Computed values

Crystal	Symmetry	Functional	Result
La$_2$Th	I4/mmm	r2SCAN meta-GGA	states at the Fermi level 0.98 per eV per atom
Fr$_3$RbS$_2$	P$\bar{4}$m2	r²SCAN+rVV10	electron density of states mass 0.30 m_e; effective density of conduction states at 300 K 4.2e+18 per cm³; distance to the next conduction band 0.98 eV; hole mass 2.3 m_e; hole density of states mass 2.2 m_e; effective density of valence states at 300 K 8.2e+19 per cm³
Ag2AuIn	F-43m	r2SCAN meta-GGA	nearest neighbours (Ag–Ag) 2.88 Å; nearest neighbours (Ag–Au) 2.88 Å; nearest neighbours (Au–In) 2.88 Å
Er3Fe4Ge4	Immm	r2SCAN meta-GGA	volume 17.3 Å³/atom
LaCuZn	P$\bar{6}$m2	r2SCAN meta-GGA	mean Bader basin volume (La) 23.3 Å³; mean Bader basin volume (Cu) 20.7 Å³; mean Bader basin volume (Zn) 20.9 Å³
AcIrH$_4$	C2/c	r²SCAN+SOC	valence spin splitting 0.00 meV; valence spin splitting coefficient α 0.00 eV Å; conduction spin splitting 0.00 meV; conduction spin splitting coefficient α 0.00 eV Å
Rb$_2$GaPuBr$_6$	P2$_1$/c	r²SCAN+U	mean Bader charge (Rb) 0.87 e; mean Bader charge (Ga) 0.70 e; mean Bader charge (Pu) 1.93 e; mean Bader charge (Br) -0.73 e
PdCr$_2$Se$_4$	Fd$\bar{3}$m	r2SCAN meta-GGA	nearest neighbours (Pd–Se) 2.47 Å; nearest neighbours (Cr–Se) 2.52 Å
Fe$_2$MoAl	Fm$\bar{3}$m	r2SCAN meta-GGA	permittivity at 633 nm (ε1) 3.1; permittivity at 633 nm (ε2) 26
CoRh$_2$Ir$_9$	P4/mmm	r2SCAN meta-GGA	mean Bader basin volume (Co) 9.3 Å³; mean Bader basin volume (Rh) 12.6 Å³; mean Bader basin volume (Ir) 14.7 Å³
GeO$_2$N	P2/m	r²SCAN+rVV10	mean Bader charge (Ge) 2.53 e; mean Bader charge (O) -1.26 e; mean Bader charge (N) 0.00 e
Sc6Ag5	Immm	r2SCAN meta-GGA	interband ε2 (0.5 eV) 117; interband ε2 (0.75 eV) 46; interband ε2 (1 eV) 23; interband ε2 (1.25 eV) 13; interband ε2 (1.5 eV) 10; interband ε2 (2 eV) 7.8
Na$_2$Mo$_4$O$_{13}$	P$\bar{1}$	HSE06 hybrid DFT	calculated least direct gap 3.80 eV; calculated band gap with spin-orbit coupling 3.35 eV
Ta$_{10}$Nb	C2/m	r2SCAN meta-GGA	elastic constant (C46) -0.2 GPa
SrCu(OH)$_4$·H$_2$O	P2/c	r2SCAN meta-GGA	net moment 0.00 μB/atom
Cs3GaS3	C2/m	r²SCAN+rVV10	elastic constant (C46) 1.3 GPa